## YTiOF5 in I4mm, No. 107
DD-r2SCANH with spin-orbit coupling results
bandgap difference (lowest direct − fundamental, DD-r2SCANH): 0.00 eV

## GaAl3O6 in R3, No. 146
DD-r2SCANH with spin-orbit coupling results
bandgap difference (lowest direct − fundamental, DD-r2SCANH): 0.06 eV